Calculated properties

| formula | case | method | remark | result |
|---|---|---|---|---|
| a free-standing (100) film of 8 cation layers cut from tetragonal (P42/nmc) Hf0.5Zr0.5O2 | indexed on a 3.6 × 3.6 × 5.2 Å cell, Hf and Zr in alternate planes, with 1 HCl taken up on each face per 37 Å² cell | LDA on r²SCAN+rVV10 geometries | not checked against measurements | γ_surf (mean of both faces, relative to the crystal and free HCl at 0 K) 0.57 J m-2; energy above the monoclinic bulk (space group P21/c), with HCl referenced to the free molecule at 0 K 249.4 meV per cation; bulk energy difference ΔE, parent phase minus monoclinic (P21/c) phase 84.5 meV per cation |
| freestanding HfO2 membrane with (010) faces and 6 cation layers, derived from the polar oIII polymorph (Pca2_1) | clean (1×2) slab, [001] polar axis | r²SCAN+rVV10 | not checked against measurements; it may have no barrier to the lower form; only metastable | γ_surf (mean of both faces) 2.33 J m-2; ΔE_tot w.r.t. the bulk P21/c phase 682.8 meV per cation; energy relative to the most stable structure found for this film 82 meV per cation; unsigned vacuum potential jump ΔV_vac between opposite faces 0.00 eV |
| a free-standing (100) film of 6 cation layers cut from rutile (P42/mnm) TiO2 | 2×2 cell, with 1 × (3 O replaced by 2 N) on each face per 54 Å² cell | LDA on r²SCAN+rVV10 geometries | not checked against measurements | γ_surf (mean of both faces, relative to the crystal and free NH3 and H2O at 0 K) 2.52 J m-2; net energy cost per swap of 3 O in the bare film for 2 N, supplied by NH3 with loss of H2O (negative if downhill) 4.894 eV; unsigned vacuum potential jump ΔV_vac between opposite faces 0.05 eV |